| Crystal | Space group | Case | Method | Calculated energy band gap [eV] | experiment |
|---|---|---|---|---|---|
| ZrTiZn4Al10 intermetallic | P-1 | - | LDA | 0.0 | - |
| Li3YAs2 | P-3m1 | (10-10) surface, 10.9 Å film | vdW-DF3-opt2 | 0.2 | - |
| Ta2NiGe | P21/m | (010) surface, 7.2 Å film | HSE06 | 0.0 | - |
| NaCl-type sodium bromide | - | - | GW (G₀W₀@PBE) | 6.7 | band gap = 7.5 eV (NaCl structure) |
| Ir4Pt5 intermetallic | I4/mmm | (100) surface, 12.4 Å film | HSE06 | 0.0 | - |
| magnesium ruthenium iridium germanide MgRuIrGe | F-43m | (110) surface, 8.5 Å film | HSE06 | 0.0 | - |
| Ti2Nb2In | C2/m | (110) surface, 12.7 Å film | HSE06 | 0.0 | - |
| barium palladium oxide BaPdO3 | C2/m | (100) surface, 9.7 Å film | HISS+SOC | 4.1 | - |
| yttrium nickel phosphide YNiP2 | I-4m2 | - | PBEsol+DMFT | 0.0 | - |
| AuGeTe4 | - | film with its surfaces parallel to the (100) planes, about 10 Å thick (on the ordered crystal's own axes) | optB88-vdW | 0.0 | - |
| MoCoNi2 intermetallic | I4/mmm | (100) surface, 8.7 Å film | HSE06 | 0.0 | - |
| Fe4Co3 | R-3m | (10-11) surface, 10.1 Å film | PBEsol+DMFT | 0.0 | - |
| Zr2TiGeO8 | Cmmm | - | HSE06 | 3.3 | - |
| LaRh2CoGa4 intermetallic | R-3m | (11-20) surface, 6.2 Å film | HSE06 | 0.0 | - |
| MgIrZn intermetallic | - | film with its surfaces parallel to the (110) planes, about 9 Å thick | HISS+SOC | 0.0 | - |
| cesium thallium chloride Cs2TlCl5 | I4mm | - | HISS+SOC | 4.1 | - |